We ran HSE06 on a (10-10) slab of Sc3RhAl3Sn2 (approximately 12 Å thick, indexed in the ordered unit cell, with Zr on the outermost Sc sites) and found that its work function is 3.79 eV.
We ran SCAN+rVV10 on a neutral In-on-Ru antisite in RuIn2 (P4/mmm) (24-atom cell, In-rich) (remark: doubtful: it includes the strain energy of another functional's geometry) and found that its formation energy is 1.23 eV.
We ran r2SCAN+rVV10 on Zr2Ti4NbN7 (Immm) (remark: doubtful: it includes the strain energy of another functional's geometry) and found that its formation energy is -1.87 eV/atom.
We ran HSE06 on a (010) slab of Ca3Ag2Ge4 (C2/m) (t_film = 4.4 Å) (remark: doubtful: it includes the strain energy of another functional's geometry) and found that its surface energy is 0.84 J/m2.
In the lab, TiO2 (phase not stated) shows a band gap of 3.0 eV (298 K). We ran HSE06 on TiO2 (P6222) and found that its computed band gap is 5.06 eV.
When Cr3Si-type Ti3Pt is calculated with SOGGA, the density of states within about 0.4 eV of the Fermi level is 1.180 states/eV per atom.
When VCrFe2 (F-43m) is calculated with r2SCAN (remark: doubtful), the density of states within about 0.2 eV of the Fermi level is 0.952 states/eV per atom, the mean Fermi velocity is 2.075 10⁵ m/s, the spin polarisation near the Fermi level is 69.63 % and the largest spin moment on one atom is 2.522 μB.
We ran r2SCAN on ordered Hg0.75Zn0.25Se0.5Te0.5 (Pm) and found that its lattice constant a is 7.685 Å, its lattice constant b is 4.393 Å and its lattice constant c is 7.724 Å.
When substitutional iodine on the tellurium site in Sc6RuTe2 (P31m) (site fraction 1/6) is calculated with PBEsol, the density of states within about 0.4 eV of the Fermi level is 0.947 states/eV per atom.
We ran HISS on a (11-20) slab of Sn3P4 (R-3m) (t_film = 8.2 Å) and found that its computed band gap is 0.41 eV.
We ran HSE06 on a (001) slab of Ag6Al (C2/m) (t_film = 6.3 Å) (remark: doubtful) and found that its work function is 4.05 eV.
When a 2D form of V3S2 is calculated with HSEsol, the density of states within about 0.4 eV of the Fermi level is 0.520 states/eV per atom.
We ran BEEF-vdW on a neutral missing platinum atom (next to 1 As, 7 Cu and 4 Pt) in Pt6Cu5As (Immm) (supercell of 36 atoms) and found that its density of states within about 0.4 eV of the Fermi level is 0.460 states/eV per atom.
When Cl substituting for Se in a sheet of Pd2Te2SeS (1 in 4) is calculated with rVV10 (remark: doubtful), the work function is 6.16 eV.
We ran HSE06 on Fr6Rb2Cu5Ag3 (Fmmm) and found that its volume is 45.1 Å³/atom.
We ran r2SCAN on a (010) slab of ordered Ga0.5Al1.5NP (Cm) (t_film = 5.2 Å) and found that its surface energy is 0.78 J/m2.